First-principles data

1. orthorhombic Cu₃GeSe₂S₂ (Fmm2, No. 42): r²SCAN ε″ (interband, 3 eV) 4.2, ε″ (interband, 5 eV) 6.9
2. Fe2Se3 (C2/m): r²SCAN Drude plasma frequency 0.96 eV, rms electron group velocity at EF 1.97 ×10⁵ m/s, bulk resistivity × electron mean free path 116 ×10⁻¹⁶ Ω m², minimum plasma energy ħω_p 0.81 eV, ωp,max 1.16 eV, ρλ along the most favorable axis 79.1 ×10⁻¹⁶ Ω m²
3. NaAc(CO3)2 (Pmc21): r2SCAN shifted to the HSE06 gap refractive index for 589 nm light polarised parallel to the a-axis 1.73, refractive index nb at 589 nm 1.70, refractive index along the c axis at 589 nm 1.60
4. hexagonal Pt₂GaSb (P6̄m2, No. 187): r²SCAN volume per atom 18.9 Å³ per atom
5. monoclinic Au(H₅O₂)(NO₃)₄·H₂O (C2/c, No. 15): r2SCAN+rVV10 shifted to the HSE06 gap static refractive index n(0) 1.76, clamped-ion dielectric permittivity ε(∞) 3.11, n at 589 nm 1.81, long-wavelength birefringence 0.154, birefringence Δn at 589 nm 0.183, Abbe's number 19
6. TlPaTeO6 (P-31c): r²SCAN mh* (ab plane) 1.3 m0, c-axis hole effective mass 0.60 m0
7. tetragonal Ba₃InS₄Cl (I4/mcm, No. 140): r2SCAN+rVV10 energy separation ΔE to the next valence band 0.05 eV
8. rhombohedral Ac₂ZnCoO₆ (R3̄, No. 148): r2SCAN+U EFG tensor eigenvalue Vzz for Zn 0.161 ×10²¹ V/m², Zn-site field-gradient asymmetry parameter 0.33, size of the Zn NMR quadrupolar coupling CQ 0.476 MHz, highest zero-field quadrupole resonance frequency of the Zn nuclei 0.140 MHz, EFG tensor eigenvalue Vzz for Co 14.2 ×10²¹ V/m², Co-site field-gradient asymmetry parameter 0.02